Computed values

[r²SCAN+rVV10] reconstructed C54 TiSi₂(001) slab with 3.8 I per nm² adsorbed, 1.57 nm² cell (remark: a rebuilt layer, which a real surface needn't reach; from a provisional projection; r2SCAN+rVV10's magnetism here may be an artefact): pre-modification mean ICOHP of intact back-bonds to Si and Ti at surface Ti sites that receive 1 added I = -1.92 eV, mean back-bond ICOHP after the modification step for surface titanium bearing 1 added I (intact bonds to silicon and titanium only) = -1.70 eV